Computed values

r2SCAN meta-GGA gives Sc4Nb4BiAs3 (Amm2) a mean distance from As to its 9 nearest neighbours of 2.829 Å.